According to DFT (PBEsol), SnFeLi (P4/nmm, #129) has a formation energy of -0.02 eV/atom.